{"formula": "ScCu2InO4", "sg": "P-3m1", "xc": "MACE-MPA-0 (machine-learned potential)", "formation enthalpy [eV per atom]": -1.9}
{"formula": "ordered Ni2Si0.5Ge0.5", "sg": "P-6m2", "xc": "PBE", "formation enthalpy [eV per atom]": -0.4}
{"formula": "ordered HgS0.5Se0.5", "sg": "R-3m", "xc": "PBEsol", "formation enthalpy [eV per atom]": -0.1}
{"formula": "SiAl2", "sg": "P-3m1", "xc": "PBE", "formation enthalpy [eV per atom]": 0.1}
{"formula": "hexagonal WSi2", "sg": "P6222", "xc": "PET-OMAD-S (machine-learned potential)", "formation enthalpy [eV per atom]": -0.4, "measured": "WSi2 (C11 tetragonal, I4/mmm): formation enthalpy -22 kcal/mol"}
{"formula": "Mo2CrC2", "sg": "P4/mbm", "xc": "PBE", "formation enthalpy [eV per atom]": 0.2}
{"formula": "Ti2MoN3", "sg": "Immm", "xc": "SevenNet-l3i5 (machine-learned potential)", "formation enthalpy [eV per atom]": -1.2}
{"formula": "AlN", "sg": "P63/mmc", "xc": "rVV10", "formation enthalpy [eV per atom]": -1.0, "measured": "AlN (P63mc): formation enthalpy -318 kJ/mol (298.15 K)"}
{"formula": "Fe2Pt3", "sg": "R-3m", "case": "spins ferromagnetic", "xc": "r2SCAN+rVV10", "remark": "doubtful: it includes the strain energy of another functional's geometry", "formation enthalpy [eV per atom]": 0.0}
{"formula": "ordered Hf0.75Zr0.25S2", "sg": "P-42m", "xc": "PBE", "remark": "doubtful: it includes the strain energy of another functional's geometry", "formation enthalpy [eV per atom]": -1.4}
{"formula": "ordered Ta0.8Nb0.2C", "sg": "R-3m", "xc": "WC", "remark": "doubtful: it includes the strain energy of another functional's geometry", "formation enthalpy [eV per atom]": -0.7}
{"formula": "Ga5AlP4As2", "sg": "Cm", "xc": "PET-OMat-S (machine-learned potential)", "formation enthalpy [eV per atom]": -0.4}
{"formula": "Ni2P", "sg": "P-62m", "xc": "WC", "remark": "doubtful: it includes the strain energy of another functional's geometry", "formation enthalpy [eV per atom]": -0.5, "measured": "formation enthalpy -44 kcal/mol (298 K)"}
{"formula": "Sr2RuFeO6", "sg": "P4/mmm", "xc": "PBE", "remark": "doubtful: it includes the strain energy of another functional's geometry", "formation enthalpy [eV per atom]": -1.9}
{"formula": "ordered Sn0.75Si0.25O2", "sg": "Cmmm", "xc": "MACE-MPA-0+D3(BJ) (machine-learned potential)", "formation enthalpy [eV per atom]": -2.1}
{"formula": "PtTl2", "sg": "I4/mcm", "xc": "PBE", "formation enthalpy [eV per atom]": -0.1}
{"formula": "AlB3P4", "sg": "Amm2", "xc": "r2SCAN", "remark": "doubtful: it includes the strain energy of another functional's geometry", "formation enthalpy [eV per atom]": 0.1}
{"formula": "cubic double perovskite lead scandium niobate", "xc": "PBE+rVV10L", "remark": "doubtful: it includes the strain energy of another functional's geometry", "formation enthalpy [eV per atom]": -2.4}
{"formula": "SnGe2O6", "sg": "C2", "case": "C2 order with 33% unlike pairs", "xc": "r2SCAN", "formation enthalpy [eV per atom]": -1.7}
{"formula": "Mo2RuN3", "sg": "P-6m2", "xc": "PET-OMat-S (machine-learned potential)", "formation enthalpy [eV per atom]": -0.1}
{"formula": "Zr10AlIn6Sn", "sg": "P-31m", "xc": "r2SCAN", "formation enthalpy [eV per atom]": -0.4}
{"formula": "MgGaCH", "sg": "P4/mmm", "xc": "rSCAN", "remark": "doubtful: it includes the strain energy of another functional's geometry", "formation enthalpy [eV per atom]": 0.4}
{"formula": "SrSnTi2O6", "sg": "Amm2", "xc": "MACE-MPA-0 (machine-learned potential)", "formation enthalpy [eV per atom]": -2.9}
{"formula": "YNb", "sg": "Pm-3m", "xc": "r2SCAN", "formation enthalpy [eV per atom]": 0.7}